Simulation summary

tin monocarbide (SnC) in P63mc by HSE06@PBE → computed E_g^dir 1.689 eV